| crystal | space group | functional | result |
|---|---|---|---|
| MnVAs | P4/nmm, No. 129 | r²SCAN | Vzz(V) 2.92 ×10²¹ V/m²; V-site field-gradient asymmetry parameter 0.00; unsigned quadrupole coupling constant (QCC) of V 3.67 MHz; highest nuclear quadrupole resonance frequency of vanadium 0.787 MHz; Vzz(Mn) -3.82 ×10²¹ V/m²; Mn-site field-gradient asymmetry parameter 0.00 |
| GaZn2Ag3 | Cmcm, No. 63 | r²SCAN | Vzz(Zn) -3.21 ×10²¹ V/m²; Zn-site field-gradient asymmetry parameter 0.83; unsigned quadrupole coupling constant (QCC) of Zn 9.47 MHz; highest nuclear quadrupole resonance frequency of zinc 2.58 MHz; Vzz(Ga) -1.60 ×10²¹ V/m²; Ga-site field-gradient asymmetry parameter 0.70 |
| RaB2O4 | Pbcn, No. 60 | r²SCAN | Vzz(Ra) -12.7 ×10²¹ V/m²; Ra-site field-gradient asymmetry parameter 0.96; Vzz(B) 2.50 ×10²¹ V/m²; B-site field-gradient asymmetry parameter 0.54; unsigned quadrupole coupling constant (QCC) of B 2.46 MHz; highest nuclear quadrupole resonance frequency of boron 1.29 MHz |
| K2AcScTe4 | P2/m | r2SCAN+rVV10 | Vzz(Sc) 0.71 ×10²¹ V/m²; Sc-site field-gradient asymmetry parameter 0.72; unsigned quadrupole coupling constant (QCC) of Sc 3.76 MHz; highest nuclear quadrupole resonance frequency of scandium 0.763 MHz; Vzz(Ac) -7.81 ×10²¹ V/m²; Ac-site field-gradient asymmetry parameter 0.76 |
| VHfBa2O6 | I4/mmm, No. 139 | r2SCAN+U | Vzz(Ba) -2.84 ×10²¹ V/m²; Ba-site field-gradient asymmetry parameter 0.00; unsigned quadrupole coupling constant (QCC) of Ba 16.2 MHz; highest nuclear quadrupole resonance frequency of barium 8.09 MHz; Vzz(Hf) 12.7 ×10²¹ V/m²; Hf-site field-gradient asymmetry parameter 0.00 |
| AgB2S4O16 | P-1, No. 2 | r²SCAN | Vzz(Ag) -14.3 ×10²¹ V/m²; Ag-site field-gradient asymmetry parameter 0.28; Vzz(B) 0.23 ×10²¹ V/m²; B-site field-gradient asymmetry parameter 0.75; unsigned quadrupole coupling constant (QCC) of B 0.223 MHz; highest nuclear quadrupole resonance frequency of boron 0.121 MHz |
| Au3Y2La2 | I213, No. 199 | r²SCAN | Vzz(La) -8.48 ×10²¹ V/m²; La-site field-gradient asymmetry parameter 0.00; unsigned quadrupole coupling constant (QCC) of La 42.2 MHz; highest nuclear quadrupole resonance frequency of lanthanum 9.05 MHz; Vzz(Y) -0.30 ×10²¹ V/m²; Y-site field-gradient asymmetry parameter 0.00 |
| Cs2AgF4 | Cmce | r²SCAN | Vzz(Cs) -1.62 ×10²¹ V/m²; Cs-site field-gradient asymmetry parameter 0.00; unsigned quadrupole coupling constant (QCC) of Cs 0.134 MHz; highest nuclear quadrupole resonance frequency of cesium 0.029 MHz; Vzz(Ag) -11.3 ×10²¹ V/m²; Ag-site field-gradient asymmetry parameter 0.08 |
| Cs3RbZn2Sn2 | Pm | r²SCAN | Vzz(Rb) 0.95 ×10²¹ V/m²; Rb-site field-gradient asymmetry parameter 0.68; unsigned quadrupole coupling constant (QCC) of Rb 3.07 MHz; highest nuclear quadrupole resonance frequency of rubidium 1.65 MHz; Vzz(Zn) -13.0 ×10²¹ V/m²; Zn-site field-gradient asymmetry parameter 0.34 |
| ordered FeTe0.75Se0.25 | Imm2, No. 44 | r2SCAN+rVV10 | Vzz(Fe) 4.30 ×10²¹ V/m²; Fe-site field-gradient asymmetry parameter 0.88; Vzz(Se) 5.00 ×10²¹ V/m²; Se-site field-gradient asymmetry parameter 0.48 |
| β-BeCl2 | - | r²SCAN | Vzz(Be) -0.04 ×10²¹ V/m²; Be-site field-gradient asymmetry parameter 0.77; unsigned quadrupole coupling constant (QCC) of Be 0.051 MHz; highest nuclear quadrupole resonance frequency of beryllium 0.028 MHz |
| Ti2V3Al3 | Pmmm | r²SCAN | Vzz(Ti) -1.86 ×10²¹ V/m²; Ti-site field-gradient asymmetry parameter 0.83; unsigned quadrupole coupling constant (QCC) of Ti 11.1 MHz; highest nuclear quadrupole resonance frequency of titanium 2.20 MHz |